| formula | symmetry | functional | net magnetization [Bohr magnetons per atom] | measured |
|---|---|---|---|---|
| Y3Sb | #194 | PBE | 0.3 | - |
| Li2MgI4 | #82 | r2SCAN+rVV10 | 0.0 | - |
| CsCuHg2Se3 | #131 | HSE06 | 0.0 | - |
| NbS | #187 | PBE | 0.0 | - |
| Sc2W5Be4C9 | #166 | r2SCAN | 0.0 | - |
| Zr5GaSb3 | #63 | r2SCAN | 0.0 | - |
| Fe5O5F3 | #1 | r2SCAN+U | 1.0 | - |
| Fe2GeN3 | Cc | r2SCAN | 0.0 | - |
| Cs2CuO2 | #139 | r2SCAN | 0.0 | - |
| cubic perovskite LaCoO3 | - | r2SCAN | 0.4 | LaCoO3 (phase not stated): saturation moment per atom 0.14 μB (film, 10 K, epitaxially strained on LSAT(111)) |
| LaBiO2Te | #107 | r2SCAN+rVV10 | 0.0 | - |
| RuReO4 | I41md | PBEsol | 0.0 | - |
| sulvanite-type Cu3VSe4 | - | r2SCAN | 0.0 | - |
| Na2PuF6 | #147 | HSE06 | 0.4 | - |
| Hf2Ta2Si2O13 | C2 | PBE | 0.0 | - |
| LaPt2Al | #63 | PBEsol | 0.0 | - |